Simulation summary

| crystal | symmetry | functional | result |
|---|---|---|---|
| CaPb2Br6 | R-3m | r2SCAN+rVV10 | shear modulus 8 GPa; Young's modulus 20 GPa |
| rhombohedral Li5Sn2 | #166 | DFT-r2SCAN | net moment 0.00 μB per atom |